Simulation summary

* Ru4AlGe5 (space group Amm2): SCAN (remark: doubtful: it includes the strain energy of another functional's geometry) ΔH$_{mix}$ relative to Ru$_{2}$Al$_{3}$ (I4/mmm) and Ru$_{2}$Ge$_{3}$ (I4/mmm) -26.20 meV atom⁻¹
* Al$_{5}$GeRu$_{4}$ (space group Cmmm, #65): DFT-LDA (remark: doubtful: it includes the strain energy of another functional's geometry) ΔH$_{mix}$ relative to Ru$_{2}$Al$_{3}$ (I4/mmm) and Ru$_{2}$Ge$_{3}$ (I4/mmm) -19.44 meV atom⁻¹